{"compound": "HgCdIn2I4", "space_group": "C2/m, #12", "method": "r²SCAN+rVV10", "main component V_zz of the EFG tensor at Cd [×10²¹ V/m²]": -2.76, "η_Q(Cd)": 0.93, "main component V_zz of the EFG tensor at In [×10²¹ V/m²]": 4.14, "η_Q(In)": 0.41, "absolute value of the nuclear quadrupole coupling constant of indium [MHz]": 77.3, "In NQR frequency ν_NQR (highest line) [MHz]": 12.7}
{"compound": "Sc2MgIn", "space_group": "Fm-3m", "method": "DFT-r2SCAN", "cell volume per atom [Å^3/atom]": 22}
{"compound": "Sn(AsO4)(OH)", "space_group": "P-1, #2", "method": "DFT-r2SCAN", "r²SCAN energy gap without spin-orbit interaction [eV]": 3.35}
{"compound": "Rb2GeF4", "space_group": "Cmcm, #63", "method": "DFT-r2SCAN", "electron density-of-states effective mass [mₑ]": 2.1, "electron effective density of states (Nc) at 300 K [cm^-3]": 7.5e+19, "energy difference between the first and second conduction bands [eV]": 1.03, "m_h* [mₑ]": 1.8, "m_dh* [mₑ]": 3.3, "effective density of states for holes at T = 300 K [cm^-3]": 1.5e+20}
{"compound": "KCu2Br2Cl", "space_group": "Cmcm", "method": "r²SCAN+rVV10", "effective electron mass in the a direction [mₑ]": 0.36, "electron effective mass along b [mₑ]": 0.36, "electron mass parallel to the c-axis [mₑ]": 0.41}
{"compound": "K2TlCrCl6", "space_group": "P21/c, #14", "method": "r²SCAN+U+rVV10", "effective mass of holes at 16° to the bc-plane normal [mₑ]": 4.8, "m_h* along b [mₑ]": 6.8, "effective mass of holes at 16° to the c-axis [mₑ]": 8.3}
{"compound": "Hf3AsP2", "space_group": "P63/mmc, #194", "method": "DFT-r2SCAN", "DOS at the Fermi level (SOC included) [per eV per atom]": 0.40}
{"compound": "Tl4PuS4", "space_group": "C2/m, #12", "method": "r²SCAN+rVV10", "modulus of the Pu atomic spin moment with SO coupling [Bohr magnetons]": 3.85, "total spin magnetic moment with spin-orbit coupling [μB per formula unit]": 3.87}